r2SCAN+U run on sodium nickel manganese oxide (NaNi2MnO6) in C2 finished: calculated band gap = 1.13 eV
HSE06 run on ordered Hf0.5Zr0.5O2 in P21 finished: calculated band gap = 5.71 eV